2H-GeC (-1% biaxial strain in the (0001) plane) was studied in PET-OMAD-S+D3(BJ) (machine-learned potential), where its E(ε) − E(0) equals 3.724 meV/atom and its average in-plane stress (σ$_{xx}$ + σ$_{yy}$)/2 (tensile > 0) equals -5.201 GPa. Within GGA-PBE, layered hexagonal MgMoN$_2$ (-1% biaxial strain in the (0001) plane) is found to have an E(ε) − E(0) of 4.098 meV/atom and an average in-plane stress (σ$_{xx}$ + σ$_{yy}$)/2 (tensile > 0) of -6.803 GPa. strontiofluorite (SrF$_2$) (-3.6% biaxial strain in the (001) plane, other dimensions held) was studied in GGA-PBE, where its E(ε) − E(0) equals 22.98 meV/atom and its average in-plane stress (σ$_{xx}$ + σ$_{yy}$)/2 (tensile > 0) equals -6.496 GPa. α-Sn (-2% biaxial strain in the (001) plane) was studied in GFN1-xTB (tight binding), where its E(ε) − E(0) equals 5.146 meV/atom and its average in-plane stress (σ$_{xx}$ + σ$_{yy}$)/2 (tensile > 0) equals -1.166 GPa. GaBAs$_2$ (space group R3m) (-2.25% biaxial strain in the (0001) plane, other dimensions held) was studied in MACE-MPA-0+D3(BJ) (machine-learned potential), where its E(ε) − E(0) equals 9.728 meV/atom and its average in-plane stress (σ$_{xx}$ + σ$_{yy}$)/2 (tensile > 0) equals -3.966 GPa. Within PET-OMat-S (machine-learned potential), SnSi3 (space group P-4m2) (-2.4% uniaxial strain along [100]) is found to have an E(ε) − E(0) of 4.868 meV/atom and an applied uniaxial stress (σ > 0 for tension) of -2.780 GPa. hcp Sc (-1.5% uniaxial strain along [0001]) was studied in PET-OMAD-S (machine-learned potential), where its E(ε) − E(0) equals 0.986 meV/atom and its applied uniaxial stress (σ > 0 for tension) equals -0.920 GPa. MgO (space group Fm-3m) (+4.5% shear strain between [110] and [001]) was studied in PBE+D4, where its E(ε) − E(0) equals 9.167 meV/atom and its shear stress equals 6.763 GPa. Within GFN1-xTB (tight binding), In$_2$GaN$_3$ (space group P$\bar{3}$m1) (+2% biaxial strain in the (0001) plane) is found to have an E(ε) − E(0) of 6.418 meV/atom and an average in-plane stress (σ$_{xx}$ + σ$_{yy}$)/2 (tensile > 0) of 3.804 GPa. Within r²SCAN, ordered Mg$_{0.75}$Zn$_{0.25}$O (space group Pm$\bar{3}$m) (-3% biaxial strain in the (001) plane, other dimensions held) is found to have an E(ε) − E(0) of 26.00 meV/atom and an average in-plane stress (σ$_{xx}$ + σ$_{yy}$)/2 (tensile > 0) of -15.30 GPa. LiF (+2% biaxial strain in the (111) plane) was studied in PET-MAD-S 1.6 (machine-learned potential), where its E(ε) − E(0) equals 3.281 meV/atom and its average in-plane stress (σ$_{xx}$ + σ$_{yy}$)/2 (tensile > 0) equals 3.149 GPa. ordered In$_{0.5}$Al$_{0.5}$N (space group P3m1) (+1.6% biaxial strain in the (0001) plane) was studied in SevenNet-l3i5 (machine-learned potential), where its E(ε) − E(0) equals 6.384 meV/atom and its average in-plane stress (σ$_{xx}$ + σ$_{yy}$)/2 (tensile > 0) equals 4.710 GPa. Within GGA-PBE, hexagonal diamond Si (+0.5% uniaxial strain along [11-20]) is found to have an E(ε) − E(0) of 0.257 meV/atom and an applied uniaxial stress (σ > 0 for tension) of 0.814 GPa. Within LDA, antifluorite Li$_2$O (-3% biaxial strain in the (001) plane, other dimensions held) is found to have an E(ε) − E(0) of 12.21 meV/atom and an average in-plane stress (σ$_{xx}$ + σ$_{yy}$)/2 (tensile > 0) of -8.522 GPa. TiSiC$_2$ (space group R3m) (+1% biaxial strain in the (0001) plane) was studied in GGA-PBEsol, where its E(ε) − E(0) equals 2.500 meV/atom and its average in-plane stress (σ$_{xx}$ + σ$_{yy}$)/2 (tensile > 0) equals 3.899 GPa. tetragonal PbTiO3 (space group P4mm) (+1% biaxial strain in the (001) plane) was studied in SevenNet-l3i5+D3(BJ) (machine-learned potential), where its E(ε) − E(0) equals 1.127 meV/atom and its average in-plane stress (σ$_{xx}$ + σ$_{yy}$)/2 (tensile > 0) equals 1.497 GPa. NaCl-type BaSe (-3% uniaxial strain along [111], other dimensions held) was studied in GGA-PBEsol, where its E(ε) − E(0) equals 6.562 meV/atom and its applied uniaxial stress (σ > 0 for tension) equals -1.857 GPa. rock-salt TiC (space group Fm-3m) (+3.38% shear strain between [110] and [001]) was studied in MACE-MPA-0 (machine-learned potential), where its E(ε) − E(0) equals 6.491 meV/atom and its shear stress equals 6.042 GPa. zincblende AlP (+2% biaxial strain in the (001) plane, other dimensions held) was studied in GGA-PBEsol, where its E(ε) − E(0) equals 9.350 meV/atom and its average in-plane stress (σ$_{xx}$ + σ$_{yy}$)/2 (tensile > 0) equals 3.583 GPa. zinc-blende ZnSe (space group F-43m) (-2.4% uniaxial strain along [001]) was studied in rev-vdW-DF2, where its E(ε) − E(0) equals 1.812 meV/atom and its applied uniaxial stress (σ > 0 for tension) equals -0.998 GPa. alpha-quartz SiO$_2$ (+1% biaxial strain in the (0001) plane) was studied in non-SCC DFTB (tight binding), where its E(ε) − E(0) equals 0.586 meV/atom and its average in-plane stress (σ$_{xx}$ + σ$_{yy}$)/2 (tensile > 0) equals 0.739 GPa. Within r²SCAN, rock-salt CaTe (space group Fm-3m) (+2% biaxial strain in the (001) plane, other dimensions held) is found to have an E(ε) − E(0) of 7.674 meV/atom and an average in-plane stress (σ$_{xx}$ + σ$_{yy}$)/2 (tensile > 0) of 1.854 GPa. Within PET-OMAD-S (machine-learned potential), Ti$_2$AlN (space group P6$_3$/mmc) (+2.4% biaxial strain in the (0001) plane) is found to have an E(ε) − E(0) of 13.07 meV/atom and an average in-plane stress (σ$_{xx}$ + σ$_{yy}$)/2 (tensile > 0) of 6.605 GPa. MgBe$_2$N$_2$ (space group P$\bar{3}$m1) (+1% uniaxial strain along [0001], other dimensions held) was studied in TPSS, where its E(ε) − E(0) equals 0.897 meV/atom and its applied uniaxial stress (σ > 0 for tension) equals 3.897 GPa. Within LDA, MgZn2O3 (space group I-4m2) (+1% biaxial strain in the (100) plane) is found to have an E(ε) − E(0) of 1.704 meV/atom and an average in-plane stress (σ$_{xx}$ + σ$_{yy}$)/2 (tensile > 0) of 2.335 GPa. hcp Zn (space group P6$_3$/mmc) (+2.4% uniaxial strain along [11-20]) was studied in r²SCAN (remark: doubtful: the k-mesh, or the interpolation on it, may be too coarse), where its E(ε) − E(0) equals 4.420 meV/atom and its applied uniaxial stress (σ > 0 for tension) equals 3.767 GPa. B1 TaC (+1.6% biaxial strain in the (001) plane) was studied in PET-OMAD-S (machine-learned potential), where its E(ε) − E(0) equals 12.15 meV/atom and its average in-plane stress (σ$_{xx}$ + σ$_{yy}$)/2 (tensile > 0) equals 10.77 GPa. RbO$_3$Br (space group R3m) (-1% biaxial strain in the (0001) plane) was studied in WC, where its E(ε) − E(0) equals 0.523 meV/atom and its average in-plane stress (σ$_{xx}$ + σ$_{yy}$)/2 (tensile > 0) equals -0.458 GPa. gamma-TiAl (-1% uniaxial strain along [110]) was studied in MEAM (force field), where its E(ε) − E(0) equals 0.554 meV/atom and its applied uniaxial stress (σ > 0 for tension) equals -1.094 GPa. shandite-type Ni$_3$Sn$_2$S$_2$ (space group R$\bar{3}$m) (+2.4% uniaxial strain along [0001], other dimensions held) was studied in MACE-MPA-0 (machine-learned potential), where its E(ε) − E(0) equals 3.910 meV/atom and its applied uniaxial stress (σ > 0 for tension) equals 3.010 GPa. Within SevenNet-0 (machine-learned potential), B2 YZn (space group Pm-3m) (+1% biaxial strain in the (001) plane) is found to have an E(ε) − E(0) of 1.210 meV/atom and an average in-plane stress (σ$_{xx}$ + σ$_{yy}$)/2 (tensile > 0) of 0.840 GPa. AlBAs$_2$ (space group R3m) (+0.8% biaxial strain in the (0001) plane) was studied in MACE-MPA-0 (machine-learned potential), where its E(ε) − E(0) equals 1.029 meV/atom and its average in-plane stress (σ$_{xx}$ + σ$_{yy}$)/2 (tensile > 0) equals 1.056 GPa.